compound; theory; remark; Si-H separation at the saddle point for the dissociating bond [Å]; net adsorbate charge at the transition state from Bader analysis [e]; ΔE_ZPE‡ for the forward reaction [eV]
loss of one H atom from adsorbed SiH3 to the surface, forming SiH2* and H*, on Si-terminated MoSi2(112) in the tetragonal phase; rev-vdW-DF2; the saddle has no imaginary mode on a rigid slab; 1.99; -0.44; -0.03